Simulation summary

| Formula | Space group | Case | Functional | Result |
|---|---|---|---|---|
| trigonal ditantalum nitride (Ta2N) | P-3m1, No. 164 | free-standing [10-10] NW (diameter 0.82 nm), 21 atoms per repeat, as Ta14N7 | r²SCAN | fraction of bulk bonds broken in the ideal cut (bond cutoff 2.61 Å) 24 %; undercoordinated atom fraction (as cut, before relaxation) 57 % |
| OsSi | Pm-3m | free-standing 0.94 nm diameter [111] nanowire, 28 atoms per repeat, as Os14Si14 | r²SCAN | fraction of bulk bonds broken in the ideal cut (bond cutoff 3.05 Å) 27 %; undercoordinated atom fraction (as cut, before relaxation) 71 % |
| trigonal Pd2Al3 | P-3m1, No. 164 | free-standing [0001] NW (diameter 0.44 nm), 5 atoms per repeat, as Al3Pd2 | r²SCAN | fraction of bulk bonds broken in the ideal cut (bond cutoff 3.08 Å) 57 %; undercoordinated atom fraction (as cut, before relaxation) 100 % |
| cubic platinum dialuminide (PtAl2) | Fm-3m, No. 225 | free-standing [100] NW (diameter 0.58 nm), 9 atoms per repeat, as Al6Pt3 | r²SCAN | fraction of bulk bonds broken in the ideal cut (bond cutoff 3.07 Å) 43 %; undercoordinated atom fraction (as cut, before relaxation) 100 % |